Formula, Space group, Method, Mass per unit volume [g/cm³], Energy relative to competing phases [meV/atom], Total density of states (TDOS) at E_F [per eV per atom]
Fe3Ni2Si3, P63/mcm, PBEsol, 6.99, 90, 0.58